Computed values

Task: estimate the CAM-B3LYP result for Lu substituting for Bi in Bi2Si3O9 (P63/m) (1 in 4).
Answer: computed largest gap near EF 7.995 eV and computed energy separation between the highest filled and lowest empty states 7.995 eV

Q: What does PBEsol give for a LaTeO4F(110) slab (C2/m, No. 12) (11.8 Å film)?
A: The computed lowest direct bandgap is 3.036 eV.

Task: estimate the r2SCAN result for the (100) surface of AlB2P2As (I-4m2) (8.6 Å film).
Answer: work function 4.9 eV

Task: estimate the PBEsol result for a S dopant on a vanadium site (site 2 of 3) in Ba5V5O14 (P-3m1, No. 164) (1 in 5) (remark: doubtful).
Answer: energy of substitution 5.5 eV

Task: estimate the PET-MAD-S 1.6 (machine-learned potential) result for the (11-20) surface of LaPdP (P63/mmc) (8.5 Å film).
Answer: surface energy σ 1.3 J/m^2

Task: estimate the HSE12s result for a RhPdNiAl(110) slab (F-43m, No. 216) (8.4 Å film).
Answer: magnetic moment 0.4 μB/atom

Q: What does HSE06 give for RbNaMg2Bi2 (P4mm, No. 99)?
A: The computed E_gap is 0.7 eV.

Task: estimate the PBEsol result for As substituting for Sb (5-fold site) in Sr2Rh4BiSb3 (C222) (1 in 9).
Answer: a-axis lattice constant 6.544 Å, lattice constant b 6.331 Å, c-axis lattice parameter 10.53 Å, average nearest-neighbor distance at the 5-coordinate dopant site 2.467 Å and change in cell volume per atom -1.226 %

Q: What does HSE06 give for a Sn dopant on a vanadium site in TaVGe (P-62m, No. 189) (1 in 9) (remark: doubtful: it includes the strain energy of another functional's geometry)?
A: The energy of substitution is 4.0 eV.

Task: estimate the vdW-DF-C09 result for a neutral Zr vacancy (12-fold site) in Zr4N (Pm-3m) (40-atom cell).
Answer: electronic density of states near the Fermi level (within about 0.4 eV) 0.863 states/eV per atom

Q: What does r²SCAN0 give for Be3ZnS2Se2 (Cmm2, No. 35)?
A: The computed largest gap near EF is 4.325 eV and the computed energy separation between the highest filled and lowest empty states is 4.325 eV.

Q: What does HSE06 give for Pb substituting for Sb (9-fold site) in CaCo6Sb4 (P-6m2) (1 in 12)?
A: The electronic density of states near the Fermi level (within about 0.4 eV) is 0.231 states/eV per atom and the electron spin polarization in an energy window around EF is 19.80 %.